Y2Ge3N4O3, (100) surface slab, around 8 Å in thickness, indices relative to the ordered structure's axes, outermost N exchanged for As by PBEsol → ionization potential 5.5 eV
orthorhombic Sn3Au4Sb (Pmm2) by r2SCAN → volume 22 Å³/atom